amorphous In-Ga-Zn oxide (In:Ga:Zn = 1:3:2), Ga atom (bonded to 5 O; to 4 O without the defect; 3.92 Å from the defect) at an O vacancy holding one H (charge -1; as H on metal; the missing O was bonded to 1 In, 1 Ga and 1 Zn; nearest metals Zn at 1.5 Å, Ga at 1.6 Å, In at 2.4 Å, Ga at 3.1 Å and Zn at 3.3 Å)
functional: r²SCAN
remark: not checked against measurements; a learned potential made the glass; the structure isn't a minimum in HSE06; metals trap two of the electrons, and in HSE06 such forms are almost never as stable as charge +1; without the cell's charged background, about 0.2 eV higher per unit of positive charge; with the core hole its sign may differ
initial-state Ga 1s binding-energy shift (relative to its element's mean in the defect-free film): -0.31 eV
initial-state Ga 1s binding-energy shift (relative to the same atom without the defect): -0.25 eV